| Compound | System | Functional | Remark | Energy of mixing from Bi5SbTe9 and Bi5SbSe9 as such sheets [meV/atom] |
|---|---|---|---|---|
| Bi5SbTe2Se7 | sheet | LDA | doubtful: it includes the strain energy of another functional's geometry | 29.25 |